DFT results

Compound; Space group; Functional; Remark; Formation energy [eV per atom]; experimental value
ZnSO₄; No. 216; MACE-MPA-0+D3(BJ) (machine-learned potential); -; -1.53; ZnSO4 (orthorhombic, Pnma): formation enthalpy = -980 kJ/mol
MnLiPO₄; No. 148; SCAN; "not the ground state; doubtful: it includes the strain energy of another functional's geometry"; -2.41; -
Al₂InScO₆; No. 164; DFT-PBE; doubtful: it includes the strain energy of another functional's geometry; -2.72; -
AlInO₃; No. 161; DFT-PBE; -; -2.23; -